DFT results

DFT-PBEsol gives a freestanding sheet of NbS₂ (R3m) (layer number N = 1) a N(E) within ~0.2 eV of E_F of 0.638 states/eV per atom.
rev-vdW-DF2 predicts that a freestanding sheet of In₂Ga₄Te₃Se₃ (Cm) (layer number N = 1) (remark: doubtful) has an EA of 4.3 eV.